Computed values

Compound & System & Functional & Remark & Hf 4f binding-energy shift from gaseous HfF$_4$ (Fermi-level reference for the solid, vacuum-level reference for the gas) [eV] \\
\hline
monoclinic HfO2(010) between TiN(001) electrodes & Hf atom (bonded to 6 O at 1.96 to 2.25 Å and 1 N at 2.88 Å; 2.8 Å from the defect's centre; 2.8 Å into the monoclinic HfO2(010) from the electrode's outer plane) at an O vacancy (2.0 Å into the monoclinic HfO2(010) from the electrode's outer plane) in a stack & LAK ΔSCF on r2SCAN geometries & atoms' shifts narrowly missed their lab check; one small model of the interface; the stack has a lower, rebuilt form; the oxide's binding energies are probably too high & -8.38 \\